crystal; space group; method; result
C19H13BrO2; P21; r²SCAN+rVV10 shifted to the HSE06 gap; "refractive index n at 37° from [100] (λ = 589 nm) 1.84; nb(589 nm) 1.88; refractive index at 589 nm at 27° to the c axis 2.06"
F1 H3 O4 S1; Pnma; r²SCAN+rVV10 shifted to the HSE06 gap; "RI at 589 nm (along a) 1.51; nb(589 nm) 1.54; c-axis refractive index at 589 nm 1.50"
Cl3 Nd7 O17 Se4; P-1; r²SCAN shifted to the HSE06 gap; "principal refractive index at 589 nm (13° from b) 1.88; refractive index n at 37° from [100] (λ = 589 nm) 1.96; refractive index at 589 nm at 26° to the c axis 1.97"
Sb4SiTe7; P-3m1; r²SCAN+rVV10 shifted to the HSE06 gap; "ordinary-ray index of refraction at a wavelength of 589 nm 3.94; c-axis refractive index at 589 nm 4.87"